DFT results

| Crystal | Case | Functional | Remark | O-H stretching mode frequency (harmonic) [cm⁻¹] | d_O-H [Å] | Bader charge of H [e] |
|---|---|---|---|---|---|---|
| hydrogen interstitial (H_i) in amorphous InGaZnO<sub>4</sub> | q = -1, hydroxyl site: O coordinated by Zn (1.99 Å), Zn (2.00 Å), In (2.32 Å), next O 2.23 Å away from H | r2SCAN meta-GGA | a learned potential made the glass; this method's wavenumbers just missed their lab check | 3636 | 0.972 | 0.58 |